First-principles data

LC-ωPBE-D3(BJ)/SMD//B3LYP-D4 gives Ga–O bond cleavage by HCl in the gallium silicate cluster model Ga(OH)2(H2O)-OSi(OH)3 in aqueous solution (3 additional explicit water molecules, 1 M preassociated etchant, incoming ligand binds to the metal first) (remark: this method missed its lab check; includes the metal's uptake of water; the metal may hold too few waters; forms with a further bridge, which can be much lower, were left out) a free energy of the pre-reaction complex with respect to the isolated reactants at 25 °C of -27.3 kJ mol⁻¹, a relative Gibbs energy of TS1 (Ga-Cl formation, 25 °C, separated reactants taken as zero) of -20.7 kJ mol⁻¹, a G_rel of the 1st intermediate (intact bond, new metal-bound group other than H2O, T = 25 °C, referenced to separated reactants) of -49.8 kJ mol⁻¹, a ΔG of the second intermediate vs. separated reactants (bond intact, new ligand other than H2O on the metal, 25 °C) of -26.4 kJ mol⁻¹, a free energy of the third transition state (Ga-O bond breaking) with respect to the isolated reactants at 25 °C of -18.5 kJ mol⁻¹ and a ΔG_PC relative to isolated reactants (T = 25 °C) of -39.2 kJ mol⁻¹.
transition-state theory on rev-vdW-DF2//r2SCAN+rVV10 predicts that the reaction W-[C2H6Si]* + HfCl4 → W-HfCl3* + [C2H6Si]Cl* at a full inhibitor layer of dichlorodimethylsilane (bound by SiMe2Cl2 → SiC2H6* + 2 Cl*; 2.0 per nm²) on bare W(110) (1.48 nm² cell, gas at 10 Pa) (remark: not checked against measurements; from a constrained structure, not a true saddle; the product can fall back, so it assumes a further step that takes 1 s; with estimated vibrations) has a log10(net TOF / s⁻¹) at 150 °C, without competing reactions of -25.5, a log10(net TOF / s⁻¹) at 250 °C, without competing reactions of -23.3 and a log10(net TOF / s⁻¹) at 350 °C, without competing reactions of -21.8.
r2SCAN+rVV10 predicts that tetragonal (P42/nmc) Hf0.5Zr0.5O2 with Al on 6.25% of the cation sites and compensating vacancies on 1.56% of the O sites (clamped to the polar phase's (111) plane at 0% biaxial strain, in its own lowest orientation, one quasi-random Hf15Zr15Al2O63 cell) (remark: not checked against measurements; the tetragonal cell is distorted, and is tetragonal only on average) has a mean optical dielectric constant of 4.79.
r2SCAN predicts that carbon substituting for silicon paired with aluminum substituting for silicon in β-silicon nitride (charge 0, C1 symmetry, atom: the defect's C, with 3 N as neighbours) has a maximum eigenvalue of the atom's 3×3 on-site Hessian block (all other atoms frozen) of 55.6 eV/Å², a self-force constant along the middle principal axis with the rest of the lattice frozen of 47.8 eV/Å² and a minimum principal value of the onsite force-constant tensor Φ_ii (all other atoms clamped) of 17.2 eV/Å².
rev-vdW-DF2//r2SCAN+rVV10 gives the etch reaction ZnF2(s) + Hhfac(g) → ZnF(hfac)(g) + HF(g) of bulk ZnF2 in P42/mnm (remark: only r2SCAN+rVV10 has a lab check's verdict) a ΔE_rxn per atom removed (overall reaction) of 1.81 eV.
RPA+rSE@PBEsol//r2SCAN+rVV10 predicts that pyridine adsorbed on fluorinated α-Al2O3(0001), with 15.3 bridging F per nm² (intact molecule, surface coverage 0.73 nm^-2) (remark: not checked against measurements) has an adsorption energy (negative if bound) of -0.30 eV.
r2SCAN-D4/SMD//B3LYP-D4 gives the aqueous cleavage of the Mo-O bond of MoO2(OH)-OMoO2OH (a cluster model of MoO3) by H3PO4 (3 further explicit waters, etchant at 1 mol/L, a path on which the metal first binds the new group) (remark: this method missed its lab check; the change with temperature is unreliable; the metal has fewer neighbors than in many solids, so may react far more easily than its film; the metal may hold too few waters; ωB97M-V's barriers on metals are below measured ones; forms with a further bridge, which can be much lower, were left out) a log10 of the pseudo-first-order Eyring rate constant per bond in s⁻¹ at 80 °C and 1 mol/L etchant of 9.2 and a log10 of the pseudo-first-order Eyring rate constant per bond in s⁻¹ at 160 °C and 1 mol/L etchant of 8.3.
PBE0-D3(BJ)//ωB97X-D3(BJ) gives the SiH⁻ + OH channel of dissociative attachment to SiH(OH) in the gas phase (remark: not checked against measurements) an E_th (thermochemical, 0 K) of 3.61 eV.
a collision-limit estimate on r2SCAN-D4//PBE0-D3(BJ) predicts that the gas-phase reaction GaEtCl2 → GaCl2 + Et (remark: not checked against measurements) has a maximum possible log10 k∞ at 200 °C, k∞ in s⁻¹ of -10.5, a maximum possible log10 k∞ at 300 °C, k∞ in s⁻¹ of -5.2 and a maximum possible log10 k∞ at 400 °C, k∞ in s⁻¹ of -1.6.
RPBE on r2SCAN geometries predicts that Au on Ta's site in Ta2N in P-31m (remark: not checked against measurements) has an E_sol(Au), μ_Au = E_bulk(Au), μ_Ta = E_bulk(Ta) of 3.20 eV.
transition-state theory on r2SCAN+rVV10 gives the reaction O-H* + HfCl4 → O-HfCl3* + HCl at a full inhibitor layer of trimethoxy(phenyl)silane (bound by SiPh(OMe)3 + H* → SiC8H11O2* + CH4O; 2.1 per nm²) on OH-terminated amorphous SiO2 (4.1 OH nm⁻²) (1.45 nm² supercell, gas pressure 10 Pa) (remark: not checked against measurements; one patch of a glass that a learned potential made; the slab has a lower form; with estimated vibrations) a k_B T² d ln k/dT for the reaction from the adsorbed state at 250 °C of 0.69 eV, a log10 of the pre-exponential factor for the reaction from the adsorbed state in s⁻¹ at 250 °C of 13.1, a log10(k/s⁻¹) from the adsorbed state at 250 °C of 6.4, a log10(k_−1/s⁻¹) for the reverse step at 250 °C of 10.4, an Arrhenius activation energy for desorption of the gaseous product at 250 °C of 0.29 eV and a log10(A_des / s⁻¹) for the gaseous product at 250 °C of 15.6.
r2SCAN+rVV10//rev-vdW-DF2 gives the dissociation of adsorbed CH3CC into adsorbed CH2CC and H on the Al/Sc-terminated Al3Sc(111) surface (remark: the same calculation in rev-vdW-DF2 missed its lab check) a reaction barrier measured from the adsorbed reactant of 1.12 eV.